Bi2Zn2Mn3In4Te8 (space group C2) was studied in HSE, where its theoretical band gap equals 1.29 eV.
Within r²SCAN, YIn4N5 (space group R3m) is found to have a volume of 15.6 Å³ per atom.
SrMnWO6 (space group P-1) was studied in r2SCAN+U (remark: the magnetic order is undecided), where its largest atomic moment equals 2.72 μB, its magnetisation equals 0.28 T and its lead of parallel spins over the best other order equals 0.0 meV per magnetic atom.
Within r²SCAN, Ni3Pt4 (space group I4/mmm) is found to have a bulk modulus of 240 GPa.
Within r²SCAN, orthorhombic SrZnAl2S5 (space group #19) is found to have a density of 2.90 g/cm³, an energy above competing phases of 112 meV/atom and a cohesive energy of 4.23 eV/atom.
Within r²SCAN, tetragonal FeAl2Ge (space group #136) is found to have a volume of 15.5 Å³ per atom.
Within r2SCAN+DMFT at 600 K with a fixed double counting, tetragonal Co2PdZn2 (space group #129) is found to have a magnetic ions' share of the states at the poorer edge of the gap by DMFT, taken as 0 if there is no gap or a wide band sets it of 0.00 %.
a rhombohedral CuNiO3(01-12) slab (space group #148) was studied in r²SCAN, where its work function equals 6.10 eV.